Calculated properties

Mg2Zn2S3Te (R3m) by DFT (LDA) -> average volume per atom 22 Å^3/atom
orthorhombic Nb<sub>5</sub>Mo (Cmmm) by hybrid DFT (HSE06) -> average volume per atom 17 Å^3/atom
rhombohedral Mo<sub>2</sub>Ru<sub>4</sub>AgAl (R-3m) by BEEF-vdW -> average volume per atom 15 Å^3/atom
CdHgTe2 (P-4m2) by Stillinger-Weber (force field) -> average volume per atom 34 Å^3/atom